[r2SCAN ΔSCF on r2SCAN+rVV10 geometries] amorphous SiO2 with 4.1 OH groups/nm², Hf atom (bonded to 4 Cl, and to 2 O of the surface) of intact adsorbed HfCl4, coverage 0.69 per nm² (remark: not checked against measurements; one small patch, and a learned potential made the glass; the surface is metastable, as it has a lower form; less sure for a transition metal in a compound): Hf 4f7/2 binding energy shift relative to Hf bonded to 4 Cl in gas-phase HfCl4 = -1.27 eV, Hf 4f7/2 XPS shift due to initial-state effects, relative to Hf with 4 bonded Cl neighbors in HfCl4 vapor = -0.53 eV, final-state effect on the Hf 4f7/2 core-electron binding energy shift from Hf bonded to 4 Cl in gaseous HfCl4 = -0.74 eV
[a mean-field microkinetic model on rev-vdW-DF2 (worse than guessing on published processes)] thermal atomic layer deposition of iridium on Ir(111) from the CpIr(CO)₂ precursor and H2O co-reactant, doses: 10 Pa for 2 s then 100 Pa for 10 s, with 5 s purges (remark: this model missed its lab check; the precursor already loosens a ligand as it lands; the model has no sink for the precursor's carbon, so any that stays limits growth; no growth of Ir, with solid C favoured; that may be false, as this functional puts deposition too far uphill; not yet steady): net Ir growth per cycle at 100 °C = 0.014 atoms/nm²
[ωB97M-V//ωB97X-D3(BJ)] gas-phase ion-pair dissociation e⁻ + Sn(O)H → SnO⁺ + H⁻ + e⁻ (remark: not checked against measurements): thermodynamic threshold energy at 0 K = 9.51 eV
[r2SCAN+rVV10] one Co atom on a free-standing 1H-MoTe2 sheet with an O impurity on one Te site of the upper surface (remark: not checked against measurements): activation energy for passing through the sheet from above, starting from the landing site = 0.95 eV, permeation barrier through the sheet from the lower side, relative to the adsorption site where the atom lands = 0.26 eV, penetration barrier through the sheet from the most stable site = 1.10 eV
[HSE06 on r2SCAN geometries] low-density non-crystalline InGaZnO4 (mass density 5.53 g/cm³), Zn atom (bonded to 4 O; 3.67 Å from the defect) at an O vacancy holding one H (charge -1; as H on metal; the missing O was bonded to 1 In, 1 Ga and 2 Zn; nearest metals Zn at 1.9 Å, Ga at 1.9 Å, In at 2.3 Å, Zn at 2.4 Å and Ga at 3.5 Å) (remark: such values missed their lab check; a learned potential made the glass; it may ionize in a larger cell; metals trap two of the electrons, and in HSE06 such forms are almost never as stable as charge +1): C_Q(⁶⁷Zn) = 19.4 MHz
[scalar-relativistic CCSD(T)] isolated neutral La–W atom pair, lowest electronic state found, classical scattering by the repulsive part of the potential, by centre-of-mass energy (remark: not checked against measurements): diffusion cross-section Q⁽¹⁾ at E = 100 eV = 5.55 Å²
[optB88-vdW//rev-vdW-DF2] net reaction Mo(PF3)6(gas) + 6 H2O2(gas) → Mo(solid) + 6 POF3(gas) + 6 H2O(gas) (remark: this method missed its lab check, putting depositions too far uphill): ΔEel for the reaction = -19.48 eV, thermodynamic driving force as ΔG of reaction at 200 °C, each gas at 1 bar = -22.96 eV, thermodynamic driving force as ΔG of reaction at 300 °C, each gas at 1 bar = -23.64 eV, thermodynamic driving force as ΔG of reaction at 400 °C, each gas at 1 bar = -24.28 eV
[r2SCAN+rVV10] tetragonal (P42/nmc) phase of Hf0.5Zr0.5O2 doped with La on 12.5% of cation sites, with 3.12% of the O sites vacant for charge compensation, clamped to the polar phase's (001) plane at +2% biaxial strain, in its own lowest orientation, one quasi-random Hf14Zr14La4O62 cell (remark: the tetragonal cell is distorted, and is tetragonal only on average): volume/cation = 35.80 Å³, mean of the two in-plane normal stresses (positive in tension) = 7.9 GPa